Computed values

* Ca2 Cr1 Nb1 O6 (#14), temp. 300 K: r2SCAN+U median phonon mean free path for heat conduction 48 nm, median group velocity vg of the heat carriers 4.0 km s⁻¹, median lifetime of heat-carrying phonons 9.5 ps
* Ag1 Cd1 Cu1 Se4 Si1 (#82): DFT (r2SCAN) (remark: signs depend on the cell's orientation) e14 0.21 C m⁻², e15 -0.03 C m⁻², e31 -0.02 C m⁻², e36 0.13 C m⁻²
* digallium triselenide (#109), mobile holes (h⁺): HSE06 + SOC maximum power factor divided by relaxation time at room temperature 7.0 ×10¹⁰ W/(m K² s), maximum power factor divided by relaxation time at 600 K 22 ×10¹⁰ W/(m K² s), maximum power factor divided by relaxation time at 900 K 35 ×10¹⁰ W/(m K² s)
* Ca2 Ga2 S3 Se2 (#164), electrons in the conduction band: HSE06 + SOC absolute Seebeck coefficient S(T = 300 K) at doping level N = 1e+18 cm⁻³ -304 uV/K, absolute Seebeck coefficient S(T = 300 K) at doping level N = 1e+19 cm⁻³ -133 uV/K, absolute Seebeck coefficient S(T = 300 K) at doping level N = 1e+20 cm⁻³ -27 uV/K
* cesium aluminum molybdate (#164): DFT (r2SCAN) minimum molybdenum–oxygen bond distance d_min 1.72 Å, minimum aluminum–oxygen bond distance d_min 1.89 Å, minimum cesium–oxygen bond distance d_min 3.29 Å
* Nb1 Rh1 Si1 (#62): DFT (r2SCAN) square root of the a-axis mean-square displacement of Nb at 298 K 0.055 Å, rms displacement of Nb along the b axis at 298 K 0.064 Å, rms vibrational amplitude of niobium in the c direction at 298 K 0.056 Å, square root of the a-axis mean-square displacement of Rh at 298 K 0.054 Å, rms displacement of Rh along the b axis at 298 K 0.055 Å, rms vibrational amplitude of rhodium in the c direction at 298 K 0.056 Å
* Cu1 Ge1 (#194): DFT (r2SCAN) ħω_p,a 9.0 eV, c-axis plasma frequency 8.0 eV
* 1T-platinum(IV) sulfide (#164), mobile holes (h⁺): r2SCAN + SOC (remark: The undoped crystal's own electrons and holes change the coefficient by 10 μV/K or more up to 10¹⁸ per cm³ at 600 K and up to 10¹⁹ at 900 K, and the second set's often at heavier doping and lower temperature too. Those values, of which some even have their sign reversed, hang on the gap, and on giving electrons and holes the same relaxation time. r2SCAN usually makes a gap too narrow. HSE06 gives these bands a gap of 1.30 eV) maximum power factor divided by relaxation time at room temperature 25 ×10¹⁰ W/(m K² s), maximum power factor divided by relaxation time at 600 K 58 ×10¹⁰ W/(m K² s), maximum power factor divided by relaxation time at 900 K 96 ×10¹⁰ W/(m K² s)
* CdInPS (R3m): HSE06 + SOC intrinsic electrical conductivity in the a direction divided by the relaxation time at 900 K 0.00031 ×10¹⁸ per Ω m s, undoped conductivity σ along lattice vector c divided by scattering time τ at 900 K 0.00025 ×10¹⁸ per Ω m s
* LaCoIrO6 (P312), at 600 K: r2SCAN+U phononic part of the thermal conductivity for heat flow along the crystallographic a axis 2.9 W m-1 K-1, κph ∥ b 2.9 W m-1 K-1, lattice thermal conductivity along [001] 2.5 W m-1 K-1
* In2 Se5 (#12): r2SCAN+rVV10 (remark: has imaginary modes; without LO-TO splitting) maximum zone-center phonon frequency (no LO-TO splitting) 255 1/cm
* Cu1 Ho1 Sb2 (#129): DFT (r2SCAN) ΔSC (no 4f moments) 0.032 meV, London penetration length excluding 4f moments 46 nm, coherence length ξ neglecting 4f moments 4000 nm, electronic specific heat coefficient γ including electron-phonon enhancement 4.0 mJ/(K² mol of formula units), N_↑(EF) + N_↓(EF) 0.30 per eV per atom, ħω_p 5.1 eV